Simulation summary

rhombohedral Th2CF (space group R-3m) by r²SCAN+rVV10 => energy of formation -1.62 eV per atom
trigonal V2Pt2C(0001) (space group P-3m1) by r2SCAN => surface energy 1.24 J/m²
AgCdZnTe3 (space group C2/m), (101) surface by r²SCAN+rVV10 => work function 5.08 eV
monoclinic V(NH3)O2F (space group Pc) by r²SCAN+D4 => energy of formation -1.59 eV per atom
orthorhombic HfSnSeS2 (space group Pnma) by r²SCAN+rVV10 => energy of formation -1.26 eV per atom
orthorhombic barium metasilicate, H_i by the study of a defect in DD-RSH-CAM (with r²SCAN's lattice and size correction) => defect's donor level by DD-RSH-CAM, below the conduction-band bottom 2.56 eV, defect's acceptor level by DD-RSH-CAM, above the valence-band top 6.06 eV, defect's deepest level by DD-RSH-CAM, from the nearer band edge 2.56 eV, formation energy of interstitial H⁺ at the valence-band top, from H2 gas, by DD-RSH-CAM -4.08 eV
trigonal SrBiSbO6 (space group P312) by r²SCAN+rVV10 => bulk modulus 95 GPa
BaMg2Bi2 (space group I4/mmm) by r²SCAN+rVV10 => bulk modulus 36 GPa
orthorhombic nickel monosilicide (space group Pnma) by PBEsol => resistivity times mean free path 12.8 10⁻¹⁶ Ω m², resistivity times mean free path, along the best axis 10.9 10⁻¹⁶ Ω m², resistivity times mean free path, along the worst axis 15.3 10⁻¹⁶ Ω m², spin polarisation of the current, negative for the minority spin 0.00 %
ScCl3 (space group P63/mmc) by HSE06 => computed least direct gap 4.17 eV
tetragonal Hf3Re2In (space group P4/mmm) by r2SCAN => bulk modulus 158 GPa
tetragonal barium peroxide (space group P4_2/mnm) by r2SCAN => energy of formation -2.02 eV per atom [measured: BaO2 (I4/mmm): formation enthalpy -151.89 kcal/mol, or -2.1955 eV/atom (298 K)]